formula; symmetry; system; method; remark; result
tetragonal NiTa2O6; No. 136; silver replacing tantalum, 25% Ag; PBEsol+SOC; doubtful: the moment doesn't fit the electron count, so bands are partly filled on this k-mesh; "calculated widest gap in the density of states around EF 1.365 eV; calculated ε(lowest unoccupied) − ε(highest occupied) 0.000 eV"
Pd6Au2Ag; C2/m; (100) surface, 8.4 Å film; DFT-PBEsol; -; N(E) within ~0.2 eV of EF 1.474 states/eV per atom
CaEuFe4Si4; Cmmm; -; DFT-PBEsol; -; "calculated density 5.857 g/cm^3; mean distance to the closest neighbouring atom 2.417 Å; cell parameter a 5.526 Å; b lattice parameter 9.801 Å; cell parameter along the c axis 5.524 Å; average distance from Ca to its 16 nearest neighbors 3.094 Å"
Mo2GaC MAX phase; P63/mmc; In substituting for Mo, 1 in 16; HSEsol; -; N(E) within ~0.4 eV of EF 0.430 states/eV per atom
triclinic Cd4HgS4Se; No. 1; indium replacing cadmium (site 1 of 4), 1 in 12; DFT-r2SCAN; -; "cell parameter a 4.221 Å; b lattice parameter 5.954 Å; cell parameter along the c axis 11.15 Å; mean dopant-site bond length (CN = 4) 2.552 Å; relative variation of the volume per atom 1.210 %"
tetragonal LaRuGe; No. 129; (100) slab, 12.9 Å film; DFT-PBEsol; -; work function φ 3.3 eV
rhombohedral MgCo4Ga3; No. 166; (11-20) slab, 10.1 Å film; DFT-HSE06; -; work function φ 4.4 eV
cubic K3CoN6O12; No. 202; neutral potassium vacancy defect (site 2 of 2), 44-atom cell, from the pure elements; DFT-r2SCAN; -; energy of formation 5.4 eV
tetragonal Co2PtNi; No. 139; -; DFT-HSE06; -; calculated band-gap energy 0.0 eV
Zr6PtPd; I4/mmm; (100) surface, 7.0 Å film; HSE12s; doubtful: it includes the strain energy of another functional's geometry; surface energy 1.7 J/m^2
rhombohedral Ga4Al3P3Sb4; No. 160; -; DFT-PBEsol; -; "second-order elastic constant C33 127.8 GPa; second-order elastic constant C44 30.94 GPa; ν_VRH 0.269; empirical Vickers hardness estimate 5.089 GPa"
monoclinic Ba2CN2BrI; No. 8; neutral antisite nitrogen on the bromine sublattice, 28-atom cell; DFT (LDA); doubtful: differences from other cells or methods may come from unequal k-meshes, smearings or other settings; largest single-site spin moment (m_max) 1.163 μ_B
hexagonal TiS; No. 187; iodine replacing sulfur, 1 in 27; SevenNet-0 (machine-learned potential); -; substitution energy 3.1 eV
Au; Im-3m; -; DFT-r2SCAN; -; N(E) within ~0.4 eV of EF 0.267 states/eV per atom
rhombohedral Pb8S3SeTe4; No. 166; neutral tellurium vacancy defect (site 2 of 2), 32-atom cell; HLE16; -; "net spin magnetic moment per cell 0.000 μ_B; largest single-site spin moment (m_max) 0.000 μ_B"
alpha-Si3N4; -; sodium replacing silicon (site 2 of 2), 1 in 24; DFT-r2SCAN; doubtful: two programs disagree under PBEsol; net spin magnetic moment per cell 3 μ_B
tetragonal BaLa3; No. 123; (110) slab, 7.9 Å film; DFT-PBEsol; -; work function φ 2.7 eV
MgHfBi; -; (100) film, about 11 Å thick ({110} on the underlying tetragonal axes), with Hg for the outermost Mg; DFT-HSE06; -; calculated band-gap energy 0.0 eV
Ti2In; I4/mmm; Ag substituting for In, 1 in 9; HSEsol; -; N(E) within ~0.4 eV of EF 0.561 states/eV per atom
tetragonal Ba2IrO4; No. 139; -; r²SCAN+D3(BJ); -; N(E) within ~0.4 eV of EF 0.448 states/eV per atom
RbInTe; P21/m; -; DFT-PBEsol; -; cell volume per atom 38 Å³/atom
rhombohedral MgPt2Zn2Ga2; No. 166; (11-20) slab, 10.8 Å film; DFT-HSE06; -; calculated band-gap energy 0.0 eV
HfTi2Si2; P4/mbm; (101) surface, 6.0 Å film; DFT-PBEsol; -; surface energy 2.5 J/m^2
hexagonal MgZnAl; No. 189; -; BLYP; -; N(E) within ~0.4 eV of EF 0.345 states/eV per atom